[r2SCAN+rVV10] Rb2CuVS4 [Fddd, No. 70], neutral vacancy on the vanadium sublattice, V-rich conditions: formation energy of the unrelaxed defect = 8.49 eV, change in total magnetic moment = 1 μ_B
[r2SCAN+rVV10] zinc-blende CdTe [F-43m], neutral Te vacancy, Te-rich: formation energy of the unrelaxed defect = 3.85 eV, change in total magnetic moment = 0.0 μ_B
[r2SCAN+rVV10] PdCr2Te4 [Fd-3m], neutral Cr vacancy, Cr-rich: formation energy of the unrelaxed defect = 2.35 eV, change in total magnetic moment = -3.3 μ_B
[r2SCAN+rVV10] claudetite I (As2O3), neutral vacancy on the arsenic sublattice, Wyckoff position 4e at (0.16, 0.15, 0.15), As-rich limit: formation energy of the unrelaxed defect = 7.58 eV, change in total magnetic moment = 1 μ_B
[DFT-r2SCAN] Cr5Ge3 [I4/mcm, No. 140], neutral vacancy on the chromium sublattice, Cr-rich growth, Wyckoff site 4b at x = 0, y = 0.5, z = 0.25: formation energy of the unrelaxed defect = 0.74 eV, change in total magnetic moment = 3.6 μ_B
[DFT-r2SCAN] L21 Ni2ZrSn, neutral vacancy on the tin sublattice, Sn-rich conditions (remark: ends as Ni on Sn's site beside a vacancy of Ni): formation energy of the unrelaxed defect = 3.63 eV, change in total magnetic moment = 0.0 μ_B
[DFT-r2SCAN] Y3RuAl3Sn2 [P-62m, No. 189], neutral vacancy on the ruthenium sublattice, Ru-rich conditions: formation energy of the unrelaxed defect = 3.28 eV, change in total magnetic moment = 0.0 μ_B
[DFT-r2SCAN] chalcopyrite ZnGeP2 [I-42d, No. 122], neutral vacancy on the zinc sublattice, Zn-rich conditions: formation energy of the unrelaxed defect = 3.57 eV, change in total magnetic moment = 0.0 μ_B
[DFT-r2SCAN] NiNb3S6 [P6_322, No. 182], neutral vacancy on the sulfur sublattice, S-rich conditions: formation energy of the unrelaxed defect = 3.58 eV, change in total magnetic moment = 0.4 μ_B
[DFT-r2SCAN] EuRh2P2 [I4/mmm, No. 139], neutral vacancy on the phosphorus sublattice, P-rich conditions: formation energy of the unrelaxed defect = 2.50 eV, change in total magnetic moment = 0.4 μ_B
[DFT-r2SCAN] Zr5Al3C [P63/mcm], neutral C vacancy, C-rich: formation energy of the unrelaxed defect = 1.79 eV, change in total magnetic moment = 0.0 μ_B
[DFT-r2SCAN] LaRuSi [P4/nmm, No. 129], neutral vacancy on the silicon sublattice, Si-rich conditions: formation energy of the unrelaxed defect = 4.35 eV, change in total magnetic moment = 0.0 μ_B